DFT results

r2SCAN meta-GGA gives thiospinel CuRh₂S₄ an energy width of the hyperbolic regime of 0.00 eV, a chroma √(a*² + b*²) of 7, a CIELAB lightness of 71, a red–green coordinate a* of 1, a b* component in CIE L*a*b* color space of -7 and a smallest principal value of ħω_p of 1.88 eV. r2SCAN meta-GGA gives hexagonal Ni1 Si1 Y1 (P-6m2) an energy width of the hyperbolic regime of 0.25 eV, a chroma √(a*² + b*²) of 27, a CIELAB lightness of 82, a red–green coordinate a* of -3, a b* component in CIE L*a*b* color space of 26 and a smallest principal value of ħω_p of 3.51 eV. r2SCAN meta-GGA predicts that LiZn2 (Cmcm) has an energy width of the hyperbolic regime of 0.00 eV, a chroma √(a*² + b*²) of 5, a CIELAB lightness of 83, a red–green coordinate a* of 1, a b* component in CIE L*a*b* color space of 5 and a smallest principal value of ħω_p of 6.50 eV. r2SCAN meta-GGA gives tetragonal Ba1 Mo2 N4 (I-4) an energy width of the hyperbolic regime of 0.00 eV, a chroma √(a*² + b*²) of 17, a CIELAB lightness of 47, a red–green coordinate a* of 14, a b* component in CIE L*a*b* color space of -10 and a smallest principal value of ħω_p of 2.85 eV.